[HSE06 ΔSCF on r²SCAN geometries] low-density amorphous InGaZnO4 (4.75 g/cm³), O atom (neighbours Ga at 1.96 Å (which has 4 O), In at 2.19 Å (5 O), In at 2.21 Å (5 O), In at 2.25 Å (5 O); 2.71 Å from the defect) at an O vacancy (charge +2; the missing O was bonded to 2 In, 1 Ga and 1 Zn; nearest metals Ga at 2.1 Å, In at 2.2 Å, In at 2.7 Å, Zn at 2.9 Å and Ga at 3.1 Å) (remark: not checked against measurements; a learned potential made the glass; includes a lasting rearrangement of the glass; without the cell's charged background, about 0.2 eV higher per unit of positive charge): O 1s core-level shift (CLS) from the mean O binding energy in the pristine film = 1.23 eV
[r²SCAN ΔSCF on HSE06 geometries] Si4O5N2 on Si(001), O atom (bonded to 2 Si at 1.68 Å with an angle of 145°; 3.7 Å from the defect's centre; 2.7 Å into the amorphous Si4O5N2 from the interface) at interstitial H (charge +1; 4.9 Å into the amorphous Si4O5N2 from the interface) in a stack (remark: atoms' shifts narrowly missed their lab check; one small model of the interface): E_B(O 1s, with defect) − E_B(O 1s, same atom without defect) = 0.46 eV
[r²SCAN ΔSCF] amorphous 2:1:1 indium-gallium-zinc oxide, O atom (neighbours Ga at 2.03 Å (which has 5 O), In at 2.03 Å (4 O), In at 2.14 Å (5 O), In at 2.39 Å (7 O); 2.75 Å from the defect) at an O vacancy (charge +2; the missing O was bonded to 3 In and 1 Zn; nearest metals In at 2.4 Å, Zn at 2.5 Å, In at 2.6 Å, In at 2.6 Å and In at 3.4 Å) (remark: not checked against measurements; a learned potential made the glass; without the cell's charged background, about 0.2 eV higher per unit of positive charge): O 1s core-level shift (CLS) from the mean O binding energy in the pristine film = 0.40 eV
[HSE06 ΔSCF on r²SCAN geometries] In-Zn-O in the amorphous phase (In:Zn at. ratio 5:1), O atom (neighbours In at 2.17 Å (which has 6 O), In at 2.19 Å (5 O), In at 2.25 Å (5 O), In at 2.41 Å (6 O); 1.79 Å from the defect) at an O vacancy (charge +2; the missing O was bonded to 4 In; nearest metals In at 2.1 Å, In at 2.2 Å, In at 2.3 Å, In at 2.3 Å and In at 3.4 Å) (remark: not checked against measurements; a learned potential made the glass; includes a lasting rearrangement of the glass; without the cell's charged background, about 0.2 eV higher per unit of positive charge): O 1s core-level shift (CLS) from the mean O binding energy in the pristine film = 0.45 eV
[r²SCAN ΔSCF on HSE06 geometries] a-Al2O3 on a-InGaZnO4, O atom (bonded to 1 Ga at 1.89 Å, 2 Zn at 2.05 to 2.06 Å and 1 In at 2.29 Å; 2.5 Å from the defect's centre; 5.7 Å into the amorphous InGaZnO4 from the interface) at an O vacancy (charge 0; 6.4 Å into the amorphous InGaZnO4 from the interface) in a stack (remark: atoms' shifts narrowly missed their lab check; one small model of the interface): core-level shift (CLS) of O 1s from its mean binding energy inside the pristine (defect-free) amorphous InGaZnO4 = 0.06 eV
[r²SCAN ΔSCF on r²SCAN+rVV10 geometries] clean W(110), O atom (bonded to Ru) of intact adsorbed RuO4, areal coverage of 0.88 per square nanometer (remark: not checked against measurements; partly dissociated, with a bond stretched by over 18%; at best metastable, as a reacted form is lower; a charge-transfer final state, so the main line may lie higher): O 1s binding energy shift relative to O bonded to Ru in gas-phase RuO4 (work function of the adsorbate-free surface added) = -4.40 eV, O 1s core-level shift minus its initial-state part, both relative to O bonded to Ru in gas-phase RuO4 and with the adsorbate-free surface work function added = -3.62 eV
[LAK ΔSCF on r²SCAN geometries] amorphous In-Zn oxide (In:Zn = 2:1), O atom (of a hydroxyl; neighbours In at 2.14 Å (which has 6 O), In at 2.17 Å (6 O); H at 0.976 Å; 0.98 Å from the defect) at interstitial H (charge -1; as a hydroxyl; nearest metals In at 2.5 Å, In at 2.8 Å, In at 2.8 Å, In at 3.1 Å and In at 3.4 Å) (remark: a learned potential made the glass; metals trap two of the electrons, and in HSE06 such forms are almost never as stable as charge +1; includes a lasting rearrangement of the glass; without the cell's charged background, about 0.2 eV higher per unit of positive charge): O 1s core-level shift (CLS) from the mean O binding energy in the pristine film = 0.85 eV
[HSE06 ΔSCF] orthorhombic Hf0.5Zr0.5O2(100) slab supported on non-crystalline SiO2, O atom (bonded to 1 Zr at 1.89 Å and 1 Hf at 1.94 Å with an angle of 124°; 5.1 Å from the defect's centre; 0.1 Å into the orthorhombic Hf0.5Zr0.5O2 from the interface) at an O vacancy (charge 0; 0.7 Å into the amorphous SiO2 from the interface) in a stack (remark: atoms' shifts narrowly missed their lab check; one small model of the interface; the alloy is an ordered stand-in; atoms move off their sites; not converged with the cell's size): core-level O 1s binding-energy shift (relative to the mean line inside the orthorhombic Hf0.5Zr0.5O2 without the defect) = -1.07 eV